Calculated properties

Calculations on a neutral tin interstitial (Sn(i)) in Hf2ZrSnO8 (Fmm2) (relative to the pure elements, supercell of 24 atoms) with r²SCAN yield an E_form of 9.80 eV.